Computed values

Compound; Space group; System; Functional; Remark; log₁₀ c_eq (dissolved F atoms per host atom, T = 100 °C); log₁₀ c_eq (dissolved F atoms per host atom, T = 400 °C); log₁₀ c_eq (dissolved F atoms per host atom, T = 800 °C)
palladium (Pd); Fm-3m; vacancy-trapped fluorine, equilibrium vacancies, 1 bar HF + 1 bar H2, compound formation excluded; PBEsol on rescaled r2SCAN geometries; "not checked against measurements; run without spin, though r2SCAN would give the crystal moments"; -44.4; -25.6; -16.7
niobium (Nb); Im-3m; vacancy-trapped fluorine, equilibrium vacancies, 1 bar HF + 1 bar H2, compound formation excluded; r²SCAN; not checked against measurements; -25.7; -15.8; -11.1
RuTi; Pm-3m; fluorine interstitial defect, HF/H2 atmosphere at 1 bar per gas, in the absence of compound formation; r²SCAN; not checked against measurements; -49.7; -29.3; -19.8
gold (Au); Fm-3m; vacancy-trapped fluorine, exposed to F2 gas at 1 bar, equilibrium vacancy population, compound formation suppressed; r2SCAN+rVV10 on rescaled r2SCAN geometries; "not checked against measurements; it has a very soft mode at the vacancy, so its vibrations are rough; beyond the dilute limit, so only a formal value"; 12.8; 6.1; 3.1